formula & symmetry & system & theory & remark & result & measured \\
\hline
SrCl$_{4}$(100) & P-1 & 20.3 Å thick & r2SCAN meta-GGA & - & EA 4.78 eV & - \\
FeZn2 & I4/mmm & (110) surface, 9.1 Å film & DFT-LDA & doubtful & spin polarization ratio near the Fermi energy -26.18 % & - \\
zinc-blende CdTe & - & - & HSE06 hybrid DFT & - & calculated largest eigenvalue gap in the neighborhood of the Fermi level 1.685 eV; calculated E$_{gap}$ (HOMO-LUMO) 1.685 eV & band gap = 1.45 eV (bulk) \\
Ca$_{3}$AsP$_{2}$ & P-62m & neutral v$_{Ca}$ center (site 1 of 2), relative to the pure elements, supercell of 36 atoms & AM05 & doubtful: it includes the strain energy of another functional's geometry & formation energy E$_{f}$ 3.91 eV & - \\
Pt2PdGe & Fmmm & Cu substituting for Pt (13-fold site), 1 in 16 & r2SCAN+rVV10 & - & average DOS within approximately ±0.4 eV of the Fermi level 0.305 states/eV per atom & - \\
TaN & P-62m & Ga$_{Ta}$ center (6-fold site), 1-in-18 replacement & r2SCAN meta-GGA & - & average DOS within approximately ±0.4 eV of the Fermi level 0.131 states/eV per atom & - \\
Sc$_{10}$Ga$_{3}$Sb$_{3}$ & P-62m & neutral v$_{Sb}$ center, 32-site supercell & r2SCAN meta-GGA & - & average DOS within approximately ±0.4 eV of the Fermi level 0.766 states/eV per atom & - \\
Ba$_{5}$V$_{5}$O$_{14}$ & P-3m1 & Zr$_{V}$ center (site 2 of 3), 1-in-5 replacement & r2SCAN meta-GGA & doubtful & average DOS within approximately ±0.4 eV of the Fermi level 0.292 states/eV per atom; spin polarization ratio near the Fermi energy 20.21 %; total magnetization of the cell 3.069 μB; maximum local spin moment 1.831 μB & - \\